Simulation summary

[HISS] Fe2CoPtNi2 (P4mm, #99) (remark: doubtful: the cell isn't fully relaxed): density of states within about 0.2 eV of the Fermi level = 0.277 states/eV per atom, spin polarisation near the Fermi level = -26.54 %, largest spin moment on one atom = 3.434 μB
[GGA-PBEsol] rutile-type ZrO2, +3% (001) biaxial strain: lowest optical phonon at the zone centre (negative if imaginary) = 121.1 cm⁻¹, mean lattice thermal conductivity at 300 K = 11.38 W/(m K), lattice thermal conductivity across the c axis at 300 K = 8.805 W/(m K), lattice thermal conductivity along the c axis at 300 K = 16.54 W/(m K), mean lattice thermal conductivity at 300 K with a single isotope of each element = 11.50 W/(m K); vs lab value: unstrained ZrO2 (cubic fluorite, Fm-3m): thermal conductivity = 2.09 W/(m K); unstrained ZrO2 (phase not stated): thermal conductivity = 2.1 W/(m K) (ceramic, 298 K)
[HSE06 hybrid DFT] FeIrSi2 (P4/mmm, #123): formation energy = -0.11 eV/atom
[vdW-DF] YAg2Al (P63/mmc), on the lattice of YPd2Al: density of states within about 0.2 eV of the Fermi level = 0.622 states/eV per atom
[MACE-MPA-0 (machine-learned potential)] Ca2La4In2SO (I4/mmm, #139) (remark: doubtful: the cell and its end members may not have kept one structure): energy of mixing from CaLa2InO and CaLa2InS in the P4/mmm structure = 3.001 meV/atom
[PBEsol on HSE06 bands with spin–orbit coupling] 2H-SiC (P63mc, #186), applied [11-20]–[1-100] shear of +1.2%: electron mobility at 300 K (mean over directions) = 1704 cm²/(V s), hole mobility at 300 K (mean over directions) = 272.5 cm²/(V s); vs lab value: SiC (4H, P63mc): hole mobility = 115 cm²/(V s) (298 K, undoped); unstrained SiC (4H, P63mc): electron mobility = 1000 cm²/(V s)
[r2SCAN meta-GGA] ordered Ge0.625Si0.375 (R3m, #160), uniaxial [11-20] strain of +1.2%: energy relative to the unstrained cell = 1.467 meV/atom, uniaxial stress, positive in tension = 1.793 GPa
[r²SCAN+rVV10] Cu2TeI6 (R-3, #148): volume = 34.9 Å³/atom
[HSE06+D3(BJ)] ordered Hf0.5Zr0.5S2 (P2/m, #10): computed band gap = 1.38 eV
[PET-MAD-S 1.6 (machine-learned potential)] diamond cubic Sn, uniaxial [110] strain of -3%: energy relative to the unstrained cell = 5.588 meV/atom, uniaxial stress, positive in tension = -1.598 GPa
[GGA-PBEsol] GaBAsSb (Pmm2, #25): bulk modulus = 81 GPa
[GGA-PBEsol] Pb2Zn3CdO6 (C2, #5): volume = 13.1 Å³/atom